Simulation summary

In2CuNi2 (P3m1), (11-20) surface, t_film = 8.4 Å by r2SCAN meta-GGA → workfunction 4.44 eV
Sn2ZnNi4Y (R-3m), (11-20) surface, t_film = 6.3 Å by DFT (PBEsol) → workfunction 4.41 eV
Pt2CoZr, (100) surface slab, film thickness ca. 8 Å, Miller indices {110} in the underlying tetragonal lattice, Ir substitution at the outermost Co positions by DFT-LDA (remark: doubtful) → workfunction 4.23 eV
Cr2Rh3 (I4/mmm), (101) surface, 7.8 Å film by DFT (PBEsol) (remark: doubtful) → workfunction 4.48 eV